MnNiP4 (space group P2/m) was studied in r²SCAN+rVV10 (remark: doubtful: it includes the strain energy of another functional's geometry), where its heat of formation equals -0.46 eV per atom.